Calculations on Li₄EuSb₂ (No. 166) with r2SCAN+rVV10 yield a volumetric mass density of 4.51 g/cc, an E_hull (compound itself excluded from the hull) of 3 meV/atom, an E_coh per atom of 2.96 eV per atom and a DOS at the Fermi level of 0.13 per eV per atom.